Simulation summary

Crystal, Symmetry, System, Theory, Result, measured
Ga3AlP3As, Amm2, -, PET-OMAD-S (machine-learned potential), mean κ_lat (T = 300 K) 34.86 W/m-K; average lattice thermal conductivity of the isotopically pure crystal at 300 K 35.88 W/m-K, -
Al2BP2As, P3m1, -1% (10-10) biaxial strain, PET-MAD-S 1.6+D3(BJ) (machine-learned potential), mean κ_lat (T = 300 K) 61.73 W/m-K; lattice thermal conductivity perpendicular to the c axis at 300 K 66.19 W/m-K; c-axis phonon thermal conductivity κph at T = 300 K 52.81 W/m-K; average lattice thermal conductivity of the isotopically pure crystal at 300 K 62.16 W/m-K, -
wurtzite AlN, P63mc, -0.75% (11-20) biaxial strain, PET-OMAD-S (machine-learned potential), mean κ_lat (T = 300 K) 326.5 W/m-K; lattice thermal conductivity perpendicular to the c axis at 300 K 334.3 W/m-K; c-axis phonon thermal conductivity κph at T = 300 K 311.1 W/m-K; average lattice thermal conductivity of the isotopically pure crystal at 300 K 327.0 W/m-K, "unstrained AlN (P63mc): thermal conductivity = 250 W/(m K) (ceramic), thermal conductivity = 170 W/(m K) (packaging ceramic), thermal conductivity = 170 W/(m K) (packaging material)"
InGaAl2N4, R-3m, at 5 GPa, PET-OMAD-S (machine-learned potential), mean κ_lat (T = 300 K) 12.51 W/m-K; lattice thermal conductivity perpendicular to the c axis at 300 K 14.40 W/m-K; c-axis phonon thermal conductivity κph at T = 300 K 8.721 W/m-K; average lattice thermal conductivity of the isotopically pure crystal at 300 K 12.56 W/m-K, -